Crystal; Symmetry; System; Method; Remark; Result
CuTaGe (copper tantalum germanide); No. 139; -; TM; doubtful: the cell isn't fully relaxed; mean density of states in a window of roughly ±0.2 eV centred on EF 0.259 states/eV per atom
Ta2V3N5; P-6m2; -; HSE06; -; mean density of states in a window of roughly ±0.2 eV centred on EF 0.040 states/eV per atom
LaY4Cu; P4/mmm; -; LDA; -; mean density of states in a window of roughly ±0.2 eV centred on EF 1.532 states/eV per atom
ZrTiGe2Sb2; No. 99; -; PBEsol; -; "mean density of states in a window of roughly ±0.2 eV centred on EF 0.396 states/eV per atom; VRH shear modulus G 86.03 GPa; Hill-averaged Young's modulus 204.8 GPa; elastic stiffness c11 197.7 GPa; elastic stiffness c12 70.71 GPa; elastic stiffness c13 57.81 GPa"
Au3Ag2; C2/m; -1.2% biaxial strain in the (001) plane; r²SCAN+rVV10; -; "mean density of states in a window of roughly ±0.2 eV centred on EF 0.255 states/eV per atom; E(ε) − E(0) 1.752 meV atom⁻¹; average in-plane stress (tensile positive) -1.382 GPa"
W-Co-Ir-Rh compound WCoIrRh; No. 119; -; PBEsol; -; "mean density of states in a window of roughly ±0.2 eV centred on EF 0.786 states/eV per atom; average Fermi velocity 3.601 10⁵ m/s; spin polarisation near the Fermi level -16.01 %; VRH shear modulus G 166.9 GPa; Hill-averaged Young's modulus 425.7 GPa; elastic stiffness c11 454.9 GPa"
HfW2C2 (hafnium tungsten carbide); No. 166; -; HSE06; -; mean density of states in a window of roughly ±0.2 eV centred on EF 0.356 states/eV per atom
Ag-Al compound Ag5Al; No. 123; uniaxial [100] strain of +0.75%; LDA; -; "mean density of states in a window of roughly ±0.2 eV centred on EF 0.281 states/eV per atom; E(ε) − E(0) 0.282 meV atom⁻¹; tension-positive uniaxial stress 0.366 GPa"
Fr2CsAuF6 (francium cesium gold fluoride); No. 225; -; WC; -; mean density of states in a window of roughly ±0.2 eV centred on EF 0.951 states/eV per atom
EuGe2-type BaSi2; -; under 0.5 GPa pressure; PBEsol; -; "mean density of states in a window of roughly ±0.2 eV centred on EF 0.378 states/eV per atom; average Fermi velocity 5.773 10⁵ m/s; VRH shear modulus G 40.73 GPa; Hill-averaged Young's modulus 99.69 GPa; elastic stiffness c11 123.7 GPa; elastic stiffness c12 39.20 GPa"
L21 VNi2Al; -; -; LDA; -; "mean density of states in a window of roughly ±0.2 eV centred on EF 0.965 states/eV per atom; average Fermi velocity 2.306 10⁵ m/s"
Sc2AsSe; No. 194; at the lattice parameters of Sc2AsTe; HISS; -; mean density of states in a window of roughly ±0.2 eV centred on EF 0.461 states/eV per atom
Y2PtN2 (yttrium platinum nitride); No. 139; -; WC; -; mean density of states in a window of roughly ±0.2 eV centred on EF 0.140 states/eV per atom
Ta-Ti-Rh compound Ta3TiRh2; No. 99; -; PBEsol; -; mean density of states in a window of roughly ±0.2 eV centred on EF 0.838 states/eV per atom
CaCuPtSi2 (calcium copper platinum silicide); No. 119; -1.2% equibiaxial strain in (001); r²SCAN; -; "mean density of states in a window of roughly ±0.2 eV centred on EF 0.433 states/eV per atom; E(ε) − E(0) 2.665 meV atom⁻¹; average in-plane stress (tensile positive) -2.110 GPa"
Ti2TaCN2; No. 44; -; AM05; -; mean density of states in a window of roughly ±0.2 eV centred on EF 0.372 states/eV per atom
FePt3B2; Fmm2; -; AM05; -; "mean density of states in a window of roughly ±0.2 eV centred on EF 0.746 states/eV per atom; spin polarisation near the Fermi level -47.70 %; maximum site-projected spin moment 2.521 Bohr magnetons"
β-MoGe2; I4/mmm; -3.6% uniaxial strain along [100], other dimensions held; HSE06; -; "mean density of states in a window of roughly ±0.2 eV centred on EF 0.090 states/eV per atom; E(ε) − E(0) 23.67 meV atom⁻¹; tension-positive uniaxial stress -14.71 GPa"
In2Ga2NSb3; No. 156; -; SCAN+rVV10; -; mean density of states in a window of roughly ±0.2 eV centred on EF 0.158 states/eV per atom
Zr-Pd-Ga compound ZrPdGa; No. 187; -; SG4; doubtful; mean density of states in a window of roughly ±0.2 eV centred on EF 0.588 states/eV per atom
W-Ru compound W5Ru; No. 65; -; LDA; -; mean density of states in a window of roughly ±0.2 eV centred on EF 0.891 states/eV per atom
ZrVLi; P4/nmm; at 2.5 GPa; PBEsol; -; mean density of states in a window of roughly ±0.2 eV centred on EF 0.824 states/eV per atom
ZnSbAs2; No. 8; at the lattice parameters of SnSbAs2; HSE06; doubtful: a control may not isolate what it is meant to, or may not be quite as described; "mean density of states in a window of roughly ±0.2 eV centred on EF 0.317 states/eV per atom; average Fermi velocity 6.842 10⁵ m/s"
V-Au compound VAu4; No. 139; -; r²SCAN-L; -; mean density of states in a window of roughly ±0.2 eV centred on EF 0.680 states/eV per atom
Sc-Ag-Ga compound ScAgGa; No. 187; +1.5% [1-100] uniaxial strain, lateral dimensions fixed; HISS; -; "mean density of states in a window of roughly ±0.2 eV centred on EF 0.412 states/eV per atom; average Fermi velocity 6.354 10⁵ m/s; E(ε) − E(0) 2.601 meV atom⁻¹; tension-positive uniaxial stress 2.773 GPa"
Nb2V3Al; R-3m; +1.2% biaxial strain in the (11-20) plane; HSE12s; -; "mean density of states in a window of roughly ±0.2 eV centred on EF 0.815 states/eV per atom; E(ε) − E(0) 3.261 meV atom⁻¹; average in-plane stress (tensile positive) 2.630 GPa"
Ba2NiZn; R3m; -; r²SCAN+rVV10; -; "mean density of states in a window of roughly ±0.2 eV centred on EF 0.818 states/eV per atom; average Fermi velocity 2.959 10⁵ m/s"
Sc3CuGaAl2Ge2; Amm2; -; PBEsol; -; "mean density of states in a window of roughly ±0.2 eV centred on EF 0.512 states/eV per atom; VRH shear modulus G 61.18 GPa; Hill-averaged Young's modulus 152.2 GPa; Poisson's ratio (Hill) 0.244; speed of sound (longitudinal, polycrystalline) 5.936 km/s; transverse acoustic velocity vT in polycrystalline form 3.455 km/s"
Ti-Nb-Ru-Ag compound TiNbRu3Ag; No. 38; -; mTASK; -; mean density of states in a window of roughly ±0.2 eV centred on EF 0.535 states/eV per atom
NbC (niobium carbide); No. 63; at the lattice parameters of NbB; vdW-DF3-opt2; -; "mean density of states in a window of roughly ±0.2 eV centred on EF 0.573 states/eV per atom; average Fermi velocity 5.578 10⁵ m/s"
La-Zn-Ga compound LaZnGa; No. 44; -; BLYP; -; mean density of states in a window of roughly ±0.2 eV centred on EF 0.556 states/eV per atom
Ti-Cu-Al compound Ti2CuAl; No. 38; at the lattice parameters of Sc2CuAl; r²SCAN; -; "mean density of states in a window of roughly ±0.2 eV centred on EF 1.315 states/eV per atom; average Fermi velocity 2.099 10⁵ m/s; isotropically averaged Drude plasma energy 3.143 eV; orientation-averaged ρλ product 12.04 10⁻¹⁶ Ω m²"